monoclinic ZrO2 in P21/c, +1.6% biaxial strain in the (100) plane / DFT (PBE) / maximum first-shell bond length around zirconium: 2.361 Å / ε_⊥ (normal to the (100) plane): -1.173 %